First-principles data

CsCaH3 (P63/mmc) | r²SCAN | net spin moment 0.0 μ_B/atom
BaMo$_6$S$_8$ Chevrel phase, wavelength: 633, thickness: 10 | PBEsol, from the optical spectrum | free-carrier plasma energy 1.77 eV